Formula & System & Functional & Remark & Result \\
\hline
amorphous InGaZnO4 cooled from the melt at 3 K/ps & O atom (bonded to 2 In and 1 Ga; 3.44 Å from the defect) at an O vacancy (charge 0; the missing O was bonded to 1 In and 2 Ga; nearest metals Ga at 1.7 Å, In at 1.9 Å, Ga at 2.4 Å, In at 3.3 Å and Ga at 3.4 Å) & LAK on r²SCAN geometries & such values missed their lab check; a learned potential made the glass; the sign means little, as η is near 1 & C_Q (e²qQ/h) of ¹⁷O -3.83 MHz \\
amorphous SiO2 with 4.1 OH per nm² & bis(ethylcyclopentadienyl)ruthenium adsorbed on a full inhibitor layer of trimethoxy(phenyl)silane (bound by SiPh(OMe)3 + H* → SiC8H11O2* + CH4O; 2.1 per nm²), 1.45 nm² cell & optB88-vdW//r²SCAN+rVV10 & not checked against measurements; one patch of a glass that a learned potential made; the slab has a lower form & adsorption energy of the intact molecule, negative when bound -0.97 eV \\